Calculated properties

## Mo2S2SeTe, sheet, +2.4% biaxial strain in its plane
DFT-r2SCAN results
remark: doubtful: two programs disagree under PBEsol
optical absorption of the free-standing film at λ = 589 nm: 8.798 %
optical absorption of the free-standing film at λ = 193 nm: 10.10 %